## bare (0001)-oriented ruthenium surface, surface Ru atom (bonded to H and 9 Ru; level with the adsorbate-free surface's top heavy atom; one of 2 alike) beside reacted SiHMe3 (split into C3H9Si (on Ru) and H (on Ru)), coverage 0.99 × 10¹⁴ cm⁻²
PBEsol ΔSCF on r²SCAN+rVV10 geometries results
remark: its lab check passed, but had no case like this; other products may be lower
binding energy of the Ru 3d5/2 photoemission line (zero at the Fermi level, calibrated using one measured line): 279.71 eV
Ru 3d5/2 binding energy shift relative to the substrate peak: -0.29 eV